First-principles data

* bare monoclinic HfO2(001), surface Hf atom (bonded to 4 O and 2 H; 0.9 Å below the adsorbate-free surface's top heavy atom) beside reacted SiH4 (split into SiH3 (on Hf and O) and H (on Hf)), coverage 0.95 per nm²: HSE06 ΔSCF on r2SCAN+rVV10 geometries (remark: its lab check passed, but had no case like this; the surface is metastable, as it has a lower form; other products may be lower; less sure for a transition metal in a compound) Hf 4f7/2 CLS relative to the substrate component -0.12 eV